First-principles data

Crystal; Space group; Theory; Result
PtZn4Ag4; Cm; r2SCAN; "crystallographic density D_x 10.51 g cm⁻³; ⟨d_NN⟩ 2.620 Å; unit cell dimension a 10.25 Å; b 4.252 Å; c lattice constant 8.192 Å; conventional unit-cell parameter β 128.2 deg"
Rb3Tl3Cl2Br4; Cm; HSE06; "crystallographic density D_x 4.503 g cm⁻³; ⟨d_NN⟩ 3.337 Å; unit cell dimension a 24.85 Å; b 4.785 Å; c lattice constant 8.285 Å; conventional unit-cell parameter β 109.4 deg"
Ti5Mo; Cmmm; r2SCAN; "crystallographic density D_x 5.488 g cm⁻³; ⟨d_NN⟩ 2.687 Å; unit cell dimension a 4.571 Å; b 14.07 Å; c lattice constant 3.155 Å; mean bond length at the Ti site for 8-fold coordination 2.848 Å"
TiRu4SiGe2; Pmmm; r2SCAN; "crystallographic density D_x 9.648 g cm⁻³; ⟨d_NN⟩ 2.569 Å; unit cell dimension a 3.024 Å; b 4.226 Å; c lattice constant 8.424 Å; mean bond length at the Si site for 8-fold coordination 2.568 Å"